DFT (r2SCAN) gives an H atom (neighbours Ga at 1.67 Å (which has 4 O), Zn at 1.69 Å (3 O); nearest O at 2.32 and 2.42 Å) at interstitial H (charge -1; as H on metal; nearest metals Ga at 1.7 Å, Zn at 1.7 Å, Ga at 2.4 Å, In at 2.9 Å and In at 2.9 Å) in amorphous InGaZnO_x (In/Ga/Zn molar ratio 3/2/1) (remark: such values missed their lab check, which had only other elements; a learned potential made the glass; usually not the lowest form at this charge) a quadrupole coupling C_Q of ²H of 0.054 MHz and a field-gradient asymmetry η of 0.77.

DFT (r2SCAN) predicts that an H atom (neighbours In at 1.84 Å (which has 6 O), In at 2.15 Å (6 O), In at 2.30 Å (5 O); nearest O at 2.34 and 2.45 Å) at interstitial H (charge -1; as H on metal; nearest metals In at 1.8 Å, In at 2.1 Å, In at 2.3 Å, In at 2.8 Å and In at 3.5 Å) in amorphous InGaO_x (In/Ga = 3/1) (remark: such values missed their lab check, which had only other elements; a learned potential made the glass; usually not the lowest form at this charge) has a quadrupole coupling C_Q of ²H of 0.036 MHz and a field-gradient asymmetry η of 0.31.

HSE06 on r2SCAN geometries gives an H atom (neighbours In at 1.81 Å (which has 4 O), In at 2.08 Å (5 O), In at 2.21 Å (3 O); nearest O at 2.47 and 2.63 Å) at an O vacancy with one H 2.5 Å away (charge -1; as H on metal; the missing O was bonded to 3 In; the metals nearest to the vacant site are In at 1.9 Å, In at 2.2 Å, In at 2.4 Å, In at 2.5 Å and Ga at 3.6 Å) in amorphous In-Ga-Zn oxide (In:Ga:Zn = 5:1:6) (remark: such values missed their lab check, which had only other elements; a learned potential made the glass; it may ionize in a larger cell; metals trap two of the electrons, and in HSE06 such forms are almost never as stable as charge +1; includes a lasting rearrangement of the glass) a quadrupole coupling C_Q of ²H of 0.054 MHz and a field-gradient asymmetry η of 0.49.